ZrFe6Ge6 [#191], biaxial ε∥ = -2.4%, (11-20) plane; r2SCAN meta-GGA; out-of-plane strain normal to (11-20): 1.348 %
GeSi2N4 [#160], biaxial ε∥ = +1.2%, (11-20) plane; DFT-LDA; out-of-plane strain normal to (11-20): -0.415 %
α-nickel monosulfide, biaxial ε∥ = +1.2%, (11-20) plane; GGA-PBEsol; out-of-plane strain normal to (11-20): -1.574 %
InCrO3 [#161], biaxial ε∥ = -1%, (11-20) plane; GGA-PBE; out-of-plane strain normal to (11-20): 0.852 %
lithium niobite (LiNbO2), biaxial ε∥ = -1%, (11-20) plane; GGA-PBEsol; out-of-plane strain normal to (11-20): 0.379 %
4H-carborundum [#186], biaxial ε∥ = -1.6%, (11-20) plane; GGA-PBEsol; out-of-plane strain normal to (11-20): 0.638 %
TiVO3 [#161], biaxial ε∥ = -2.4%, (11-20) plane; GGA-PBE; out-of-plane strain normal to (11-20): 1.180 %
Cd2Zn6S5Se3 [#156], biaxial ε∥ = +1%, (11-20) plane; GGA-PBEsol; out-of-plane strain normal to (11-20): -0.901 %
Mg2STe [#156], biaxial ε∥ = -2.4%, (11-20) plane; GGA-PBE; out-of-plane strain normal to (11-20): 2.572 %
YGa2Al3N6 [#156], biaxial ε∥ = +2%, (11-20) plane; GGA-PBE; out-of-plane strain normal to (11-20): -1.132 %
wurtzite aluminium antimonide, biaxial ε∥ = -0.5%, (11-20) plane; GGA-PBE; out-of-plane strain normal to (11-20): 0.319 %
wurtzite gallium(III) nitride, biaxial ε∥ = +1.2%, (11-20) plane; GGA-PBEsol; out-of-plane strain normal to (11-20): -0.714 %
MgCdSTe [#160], biaxial ε∥ = -1%, (11-20) plane; GGA-PBE; out-of-plane strain normal to (11-20): 0.874 %
InScZnO4 [#160], biaxial ε∥ = +0.8%, (11-20) plane; GGA-PBEsol; out-of-plane strain normal to (11-20): -0.795 %
wurtzite boron nitride, biaxial ε∥ = +1.6%, (11-20) plane; GGA-PBEsol; out-of-plane strain normal to (11-20): -0.313 %
InGaPAs [P3m1], -0.5% biaxial strain in the (11-20) plane; GGA-PBEsol; out-of-plane strain normal to (11-20): 0.350 %